OFR2 predicts that Lu₄ZrTi₃O₁₄ (space group R-3m) has a mh* (harmonic average over directions) of 1.358 m0.
TM predicts that a F dopant on a S site (next to 3 Cr) in SrCuCrS₃ (space group P2₁/m) (16.7% F) has a calculated occupied-unoccupied gap of 0.000 eV.
r²SCAN+D3(BJ)-ATM predicts that MgPtPd4 (space group Cmmm) has a density of states N(E) averaged over approximately EF ± 0.4 eV of 0.858 states/eV per atom.
HSE06 predicts that Te substituting for Br in Cs2GeCl5Br (space group I4mm) (1 in 4) (remark: doubtful) has a calculated widest band gap in the vicinity of the Fermi level of 1.286 eV.
r2SCAN gives Y₅PdCu₄(110) surface (space group P4/mmm) (7.3 Å film) an average nearest-neighbor distance ⟨dNN⟩ of 2.903 Å, a slab thickness between the outermost nuclei of 4.958 Å and a smallest interatomic separation of 2.813 Å.
r2SCAN predicts that a (010)-oriented surface of NbP₂ (niobium diphosphide) (space group C2/m) (8.1 Å film) has a calculated VBM–CBM gap of 0.0 eV.
rev-vdW-DF2 gives a neutral F interstitial defect in W₃SnS₇Se (space group P3m1) (36-atom cell) a density of states N(E) averaged over approximately EF ± 0.4 eV of 0.143 states/eV per atom.
r2SCAN gives BiSbSi₂O₇ (space group C2) a calculated VBM–CBM gap of 2.6 eV.
r2SCAN gives W2Mo2RuRhCo10 (space group Imm2) (remark: doubtful: it includes the strain energy of another functional's geometry) an energy relative to the composition-weighted average of WMoRhCo₅ and WMoRuCo₅ in their Amm2 forms of -16.42 meV atom⁻¹.
PET-MAD-S 1.6+D3(BJ) (machine-learned potential) predicts that Sr₃PSb (space group Pmmn) has a bulk modulus K of 38 GPa.
PBEsol gives As substituting for P (site 2 of 2) in Sc8P3S4 (space group C2/m) (1 in 6) a substitution energy E_sub of 0.5 eV.
HSE06 gives a Se dopant on a S site (site 1 of 2) in Mg₅MnS₆ (space group C2/m) (4.17% Se) a calculated widest band gap in the vicinity of the Fermi level of 3.038 eV, a calculated occupied-unoccupied gap of 3.038 eV, a total magnetic moment per cell of 20 μB and a maximum local spin moment of 4.579 μB.
r2SCAN predicts that a P dopant on a Se site (site 4 of 4) in a sheet of Zr₃TaSe₈ (12.5% P) has a density of states N(E) averaged over approximately EF ± 0.4 eV of 0.148 states/eV per atom.
r2SCAN gives Pd₄Au₃Al(100) surface (space group I4/mmm) (4.1 Å film) an electron work function of 5.1 eV.
MS2 gives a neutral Ca vacancy in Ca₂RhPd₃Ge₄ (space group P-4m2) (40-atom cell, from the pure elements) (remark: doubtful: it includes the strain energy of another functional's geometry) an E_form of 3.3 eV.
HSE06 predicts that an Ir dopant on a Zr site in K2NiF4-type Ba₂ZrO₄ (1 in 5) (remark: doubtful: it includes the strain energy of another functional's geometry) has a substitution energy E_sub of 8.4 eV.